DFT results

crystal & functional & remark & static relative permittivity \\
\hline
amorphous Li2O/B2O3-doped SiO2 (15.5 mol% Li2O and 8.7 mol% B2O3) & r2SCAN meta-GGA & a learned potential made the glass & 4.86 \\
a-N0.38H0.3B0.17Si0.15 (mass density 1.950 g cm⁻³) & r2SCAN meta-GGA & a learned potential made the glass & 5.14 \\
a-C65B25N10 (mass density 3.268 g cm⁻³) & r2SCAN meta-GGA & a learned potential made the glass & 10.9 \\
a-Se55Sb45 & r2SCAN meta-GGA & a learned potential made the glass & 25.5 \\
amorphous Si54B46 oxynitride with 10% N & r2SCAN meta-GGA & a learned potential made the glass & 3.89 \\
a-ZrO2-Nb2O5-La2O3 (20 mol% Nb2O5 and 13.3 mol% La2O3, balance ZrO2) & r2SCAN meta-GGA & a learned potential made the glass & 22.8 \\
amorphous SiO2-doped ZnO (21 mol% SiO2) & r2SCAN meta-GGA & a learned potential made the glass & 10.7 \\
a-Al2O3-SiO2 (42.9 mol% Al2O3, balance SiO2) & r2SCAN meta-GGA & a learned potential made the glass & 6.40 \\
a-SiO2-Al2O3 (29 mol% Al2O3, balance SiO2) & r2SCAN meta-GGA & a learned potential made the glass & 5.34 \\
a-As0.2Se0.8 & r2SCAN meta-GGA & a learned potential made the glass & 9.56 \\
a-Ta2O5-La2O3-HfO2 (34.2 mol% La2O3 and 19.8 mol% HfO2, balance Ta2O5) & r2SCAN meta-GGA & a learned potential made the glass & 19.4 \\
amorphous Si84Al16 oxynitride with 59% N & r2SCAN meta-GGA & a learned potential made the glass & 7.39 \\
a-SiO2-La2O3-TiO2 (22 mol% La2O3 and 9.8 mol% TiO2, balance SiO2) & r2SCAN meta-GGA & a learned potential made the glass & 12.2 \\
a-Nb2O5-La2O3-HfO2 (37.4 mol% HfO2 and 22 mol% La2O3, balance Nb2O5) & r2SCAN meta-GGA & a learned potential made the glass & 19.6 \\
a-Si0.32C0.3N0.38 (mass density 3.120 g cm⁻³) & r2SCAN meta-GGA & a learned potential made the glass & 11.1 \\
a-Si0.66Al0.34OxNy (N/(N+O) = 0.35) & r2SCAN meta-GGA & a learned potential made the glass & 6.87 \\
a-Ta2O5-Nb2O5-TiO2 (40 mol% TiO2 and 20 mol% Nb2O5, balance Ta2O5) & r2SCAN meta-GGA & a learned potential made the glass & 21.8 \\